Simulation summary

Ag lattice diffusion in bcc Mo by DFT (PBEsol) (remark: the same calculation in r2SCAN missed its lab check) -> migration barrier of the pair of substitutional Ag and a vacancy on Mo sites 1.30 eV